First-principles data

Calculations on a P atom occupying a S lattice site in a sheet of WSSe (1 in 12) with GGA-PBEsol yield a lattice parameter a of 3.208 Å, a cell length b of 5.549 Å, an out-of-plane distance between the outermost atoms of 3.378 Å, an avg. dopant–NN distance (3 neighbors) of 2.447 Å and a relative change in area per atom of 0.007 %.
With r²SCAN, we obtain for a Sb atom occupying a Se lattice site in pyrite-type rhodium diselenide (12.5% Sb) a N(E) within ~0.4 eV of E$_{F}$ of 0.570 states/eV per atom.
With GGA-PBEsol, we obtain for a neutral Se-on-Te antisite (site 1 of 2) in Zn5SSe2Te2 (space group Cm) (30-atom cell, from the pure elements) a defect formation energy of -0.7 eV.
With GGA-PBE, we obtain for P substituting for O (next to 1 W) in WO3 (space group P4/nmm) (under -0.8% of biaxial strain in the (001) plane, 1 in 24) (remark: doubtful: it includes the strain energy of another functional's geometry) a substitution energy E$_{sub}$ of 5.7 eV.
With GGA-PBEsol, we obtain for a neutral Si interstitial in Ge$_{5}$SiN$_{8}$ (space group I-4) (28-atom cell, from the pure elements) (remark: doubtful: it includes the strain energy of another functional's geometry) a defect formation energy of 4.2 eV.
With GGA-PBE, we obtain for HfSi$_{2}$GeO$_{8}$ (space group P-1) a formation energy per atom of -2.4 eV atom⁻¹.
With GGA-PBE, we obtain for Te substituting for As (site 2 of 2) in Al2PAs (space group Cm) (1 in 12) a substitution energy E$_{sub}$ of 1.2 eV.
With GGA-PBE, we obtain for a neutral N vacancy (next to 3 Si) in GeSi$_{5}$N$_{8}$ (space group I-4) (28-atom cell) an average nearest-neighbor outward relaxation at the defect site of -0.047 Å and a displacement d$_{max}$ of the most displaced host atom of 0.174 Å.
With r2SCAN+rVV10, we obtain for Ge$_{4}$S$_{2}$SeTe (space group Pm) a calculated bandgap of 0.8 eV.
With GGA-PBEsol, we obtain for HfTiSi$_{4}$ (110) (space group F222) (4.2 Å film) a mean distance to the closest neighbouring atom of 2.455 Å, a vertical distance between the film's topmost and bottommost nuclei of 3.031 Å and a closest atom–atom distance of 2.389 Å.
With LDA, we obtain for chromium monosilicide (space group P6$_{3}$/mmc) (remark: doubtful: it includes the strain energy of another functional's geometry) a formation energy per atom of 0.6 eV atom⁻¹. Experiment gives CrSi (P213) a formation enthalpy of -15 kcal/mol (298 K).
With GGA-PBE, we obtain for MnZn5O6 (space group P3m1) a lattice parameter a of 3.299 Å and a c-axis lattice parameter of 15.96 Å.
Calculations on a Cu atom occupying a Mg lattice site (site 1 of 2) in magnesium sulfide (space group P6$_{3}$mc) (1 in 16) with GGA-PBEsol yield a substitution energy E$_{sub}$ of 3.4 eV.
Calculations on GeSi$_{3}$ (space group R3m) with GGA-PBEsol yield a lattice parameter a of 3.888 Å and a c-axis lattice parameter of 19.03 Å.
With RPBE, we obtain for Si3GeCSn (space group Cm) (remark: doubtful: it includes the strain energy of another functional's geometry) a mixing energy relative to Si$_{3}$Ge$_{2}$Sn and Si$_{3}$C$_{2}$Sn in the Cm structure of 57.63 meV per atom.
Calculations on a sheet of SnSSe (space group Cm) (1 layer) with HSE (remark: doubtful) yield an E$_{vac}$ − E$_{VBM}$ of 6.6 eV.
With ADP (force field), we obtain for fcc nickel (001) (8.8 Å film) a surface energy γ of 2.2 J m⁻². When Ni (Fm-3m) is measured, the mean surface energy is 1.9 J/m².
With GGA-PBEsol, we obtain for Cd$_{3}$HgZnTe$_{5}$ (010) (space group Cm) (6.8 Å film) a calculated bandgap of 1.4 eV.
With PBE+D3(BJ), we obtain for HfSn2S5Se (space group Cm) an average layer spacing d$_{avg}$ of 5.861 Å.
Calculations on SrBaPbF6 (space group P3m1) with GGA-PBEsol yield a static ε$_{r}$ of 16.
With GGA-PBE, we obtain for a neutral Ti vacancy in Rb$_{4}$TiSe$_{4}$ (space group P-43m) (36-atom cell, from the pure elements) (remark: doubtful: it includes the strain energy of another functional's geometry) a defect formation energy of 6.7 eV.
Calculations on a sheet of GaAlO3 with AM05 (remark: doubtful) yield an E$_{vac}$ − E$_{VBM}$ of 8.5 eV.
With GGA-PBEsol, we obtain for Hg substituting for In (site 1 of 2) in InGaP2 (space group R3m) (1 in 8) (remark: doubtful) a total spin moment m$_{s}$ of the cell of 0.499 Bohr magnetons and a maximum atom-resolved spin moment of 0.050 Bohr magnetons.
With MACE-MPA-0 (machine-learned potential), we obtain for Ta$_{3}$WGe$_{4}$Si$_{4}$ (space group Cm) a modulus of rigidity (Hill average) of 115.1 GPa, a polycrystalline Young's modulus (Hill) of 283.4 GPa, a maximum phonon frequency at Γ (simulation cell) of 323.8 1/cm, a mixing energy relative to WGeSi and TaGeSi in the Cm structure of 0.521 meV per atom, a ν (Hill average) of 0.231 and a polycrystalline P-wave velocity of 5.653 km s⁻¹.
Calculations on the (100) surface of CsAuBr3 perovskite (space group I4/mmm) (7.9 Å film) with GGA-PBE yield an E$_{vac}$ − E$_{VBM}$ of 6.4 eV.
Calculations on MgZn$_{2}$Cd$_{2}$O$_{5}$ (space group Cm) with GGA-PBEsol yield a theoretical density of 5.736 g/cc, a mean distance to the closest neighbouring atom of 2.008 Å, a lattice parameter a of 11.22 Å, a cell length b of 3.336 Å, a c-axis lattice parameter of 8.240 Å and a conventional unit cell angle β of 120.3 deg.
Calculations on the (10-10) surface of PtTe2 (space group P-3m1) (10.5 Å film) with SevenNet-l3i5 (machine-learned potential) yield a surface energy γ of 0.4 J m⁻².
Calculations on the (110) surface of tetragonal K4PtNiH4 (space group P4/mmm) (11.4 Å film) with WC (remark: doubtful: it includes the strain energy of another functional's geometry) yield a surface energy γ of 0.2 J m⁻².
Calculations on MoAsP (space group Cm) with PET-MAD-S 1.6 (machine-learned potential) yield a cell volume per atom of 16 Å³ per atom.
Calculations on Hf$_{3}$CN$_{2}$ (space group Immm) with r²SCAN yield a lattice parameter a of 3.229 Å, a cell length b of 4.556 Å, a c-axis lattice parameter of 9.703 Å, a theoretical density of 13.39 g/cc, a mean distance to the closest neighbouring atom of 2.270 Å and a closest atom–atom distance of 2.261 Å.
With GGA-PBEsol, we obtain for TlGaPAs (11-20) (space group P3m1) (4.1 Å film) a mean distance to the closest neighbouring atom of 2.394 Å, a vertical distance between the film's topmost and bottommost nuclei of 2.944 Å and a closest atom–atom distance of 2.299 Å.
Calculations on CdHgS$_{2}$ (100) (space group Pca2$_{1}$) (3.6 Å film) with PET-OMat-S+D3(BJ) (machine-learned potential) yield a surface energy γ of 0.4 J m⁻².